First-principles data

LiSr3Be3(BO3)3F4 (space group R3m, no. 160) by r2SCAN shifted to the HSE06 gap → direct absorption edge (α = 1 μm⁻¹) 7.81 eV, theoretical absorption onset relative to the band gap 1.02 eV, direct absorption edge (α = 10 μm⁻¹) 8.59 eV, direct absorption coefficient at 589 nm 0.00 per μm, limiting efficiency of a 0.5-micrometre-thick solar cell based on the direct absorption spectrum 0.0 %